Computed values

* α-quartz SiO2(0001) with 9.7 F per nm², O atom (bonded to H and C, and to Si of the surface; donating an H bond to F) of intact adsorbed MeOH, θ = 0.70 nm⁻²: r²SCAN ΔSCF on r²SCAN+rVV10 geometries (remark: not checked against measurements) O 1s BE shift from O bonded to H and C in methanol vapor 1.15 eV, initial-state part of the O 1s shift (relative to O bonded to H and C in gaseous MeOH) 2.42 eV, final-state (screening) part of the O 1s shift (relative to O bonded to H and C in gaseous MeOH) -1.27 eV